{"formula": "Pb2SeTe", "sg": "I41/amd", "xc": "GGA-PBEsol", "E_form [eV per atom]": -0.43}
{"formula": "HfVF6", "sg": "Fm-3m, no. 225", "case": "chromium-for-vanadium substitution, site fraction 1/4", "xc": "r²SCAN", "lattice parameter along the a axis [Å]": 8.134, "avg. dopant–NN distance (6 neighbors) [Å]": 2.069, "per-atom volume change ΔV/V_0 [%]": 0.367}
{"formula": "MnAl (manganese aluminum)", "sg": "P4/mmm, no. 123", "case": "(101)-oriented surface, thickness t = 10.7 Å", "xc": "PBEsol+DMFT", "long-time d-shell moment in the paramagnet (maximum over sites) [Bohr magnetons]": 2.840, "largest unscreened (instantaneous) d-shell local moment [Bohr magnetons]": 3.161}
{"formula": "LaCu10In", "sg": "Pmmm, no. 47", "xc": "r²SCAN", "lattice parameter along the a axis [Å]": 4.093, "lattice constant b [Å]": 4.974, "c [Å]": 8.636}
{"formula": "CdZn4Se4Te", "sg": "Imm2", "xc": "MACE-MPA-0+D3(BJ) (machine-learned potential)", "E_form [eV per atom]": -0.59}
{"formula": "Mg6MnGa2", "sg": "P-62m", "case": "(10-10) surface, 13.9 Å film", "xc": "r²SCAN", "remark": "not the ground state", "electron work function [eV]": 3.87}
{"formula": "FrPbCO3F", "sg": "P-6m2", "case": "(11-20) surface, 13.5 Å film", "xc": "HSE", "electron affinity (EA) [eV]": 1.58}
{"formula": "Ca3YAl8", "sg": "P3m1, no. 156", "case": "neutral aluminum on the calcium site (next to 12 Al, 1 Ca and 3 Y), 36 atoms per supercell", "xc": "r²SCAN", "density of electronic states g(E) within roughly 0.4 eV on either side of the Fermi level [states/eV per atom]": 0.495}
{"formula": "Cu2ZnO4", "sg": "C2/c", "xc": "r²SCAN", "lattice parameter along the a axis [Å]": 7.563, "lattice constant b [Å]": 9.501, "c [Å]": 5.348}
{"formula": "ScAsO3", "sg": "R3m, no. 160", "xc": "HSE", "G_VRH [GPa]": 33.16, "Hill-averaged Young's modulus [GPa]": 88.90, "single-crystal elastic constant C11 [GPa]": 188.5, "single-crystal elastic constant C12 [GPa]": 106.8, "single-crystal elastic constant C13 [GPa]": 54.78, "single-crystal elastic constant C33 [GPa]": 98.77}
{"formula": "Co2AgAl3", "sg": "P4/mmm, no. 123", "xc": "LDA", "density of electronic states g(E) within roughly 0.2 eV on either side of the Fermi level [states/eV per atom]": 0.537}
{"formula": "CaZn2Sn2", "sg": "I4/mmm, no. 139", "xc": "PET-OMAD-S (machine-learned potential)", "lowest optical-branch frequency at the BZ center (negative for an imaginary mode) [1/cm]": 55.01}